DFT results

Crystal; Symmetry; Case; Theory; Remark; Result
aqueous conversion of [Ce(C2H4NO2)(H2O)7]²⁺ (tricapped trigonal prismatic, doublet, ligand bound by 2 carboxyl O) to [Ce(C2H4NO2)(H2O)6]²⁺ (dodecahedral, doublet, ligand bound by 1 amine N and 1 carboxyl O); -; "balanced by liquid water; ligand, in any protonation state: glycinate"; PBE0-D3(BJ)/SMD//B3LYP-D4 with no outer waters; not checked against measurements; change in standard Gibbs free energy at 25 °C -13.2 kJ/mol
ordered Hf0.5Zr0.5O2; Pc; Al on the Zr site paired with N on the O site, ordered alloy, lowest-energy configuration for each charge state; hybrid DFT (HSE06); "the supercell may bias an open shell's anisotropy; not checked against measurements"; "formation energy relative to the unstrained crystal at -1.5% hydrostatic volume strain, charge -1, Fermi energy at the valence band edge -26 meV; formation energy relative to the unstrained crystal at +1.5% hydrostatic volume strain, charge -1, Fermi energy at the valence band edge 16 meV; E_form(ε_biax = -2%) − E_form(ε_biax = 0), (001) plane, q = -1, EF = EV -143 meV; E_form(ε_biax = +2%) − E_form(ε_biax = 0), (001) plane, q = -1, EF = EV 14 meV; strain-induced shift in formation energy for charge state q = -1 with EF at the valence band maximum, uniaxial stress along [100], ε = -1% -10 meV; strain-induced shift in formation energy for charge state q = -1 with EF at the valence band maximum, uniaxial stress along [100], ε = +1% -5 meV"
amorphous SiO2 with 4.1 OH per nm²; -; "C atom (bonded to 3 H and N; one of 4 alike) of intact adsorbed Hf(NEtMe)4, coverage 0.69 per nm²"; r²SCAN on r²SCAN+rVV10 geometries; "one small patch, and a learned potential made the glass; the surface is metastable, as it has a lower form; at best metastable, as a reacted form is lower"; "ground-state partial charge on C from Bader analysis 0.47 e; q_Bader(C) with the core hole (hole charge included) -0.74 e; gain in QTAIM electron population of the adsorbate due to the core hole (exaggerates the charge transfer) 0.08; difference between the highest and lowest initial-state C 1s shifts of like atoms 0.32 eV"
Sn2Zn2Ba; P4/nmm; crystal structure from r2SCAN; r²SCAN with spin–orbit coupling + Boltzmann transport with a constant mean free path; "the same calculation in r2SCAN missed its lab check; may not be converged; so anisotropic that a polycrystal's value can lie far from the mean"; "effective carrier density derived from the magnitude of the averaged Hall coefficient at 295 K 1.07 ×10²² cm⁻³; μH/λ at 295 K (mean free path λ in nm) 2.35 cm²/Vs"
amorphous HfO2 with 6.7 OH per nm²; -; "reaction Hf(NMe2)4 → HfC8H24N4(H)* (in which the surface's O-H bond parts, with what it took from the surface in brackets; Hf(NMe2)4 = tetrakis(dimethylamido)hafnium) at a full inhibitor layer of bis(dimethylamino)dimethylsilane (bound by SiMe2(NMe2)2 + H* → SiC4H12N* + C2H7N; 1.7 per nm²), 1.19 nm² cell, gas at 10 Pa"; transition-state theory on r²SCAN+rVV10; "not checked against measurements; one patch of a glass that a learned potential made; with estimated vibrations"; "log10 of the frequency factor for reaction of the adsorbed molecule in s⁻¹ at 250 °C 9.9; common logarithm of the forward reaction rate coefficient (per second, from the adsorbed state) at 250 °C 4.2"
e + TiCl(NH3) → Cl + Ti(NH3)+ + 2e (dissociative ionization, gas phase); -; -; B2GP-PLYP-D3(BJ)//ωB97X-D3(BJ); "not checked against measurements; a ground state's spin is unsure"; thermochemical threshold at 0 K 10.06 eV
isolated system of one neutral yttrium atom and one neutral gold atom; -; lowest-energy electronic state found; scalar-relativistic r²SCAN; -; "highest occupied molecular orbital energy at a separation of 1.4 Å -3.31 eV; highest occupied molecular orbital energy at a separation of 1.5 Å -3.63 eV; highest occupied molecular orbital energy at a separation of 1.6 Å -3.42 eV; highest occupied molecular orbital energy at a separation of 1.8 Å -3.36 eV; highest occupied molecular orbital energy at a separation of 2 Å -3.49 eV; highest occupied molecular orbital energy at a separation of 2.2 Å -3.63 eV"
a-Ga2O3; -; "Ga atom (bonded to 5 O; 3.79 Å from the defect) at an O vacancy (charge +2; the missing O was bonded to 3 Ga; nearest metals Ga at 2.2 Å, Ga at 2.4 Å, Ga at 2.7 Å, Ga at 3.4 Å and Ga at 3.5 Å)"; DFT (r2SCAN); "such values missed their lab check; a learned potential made the glass"; "C_Q(⁷¹Ga) 18.7 MHz; asymmetry ηQ of the quadrupole coupling tensor 0.47"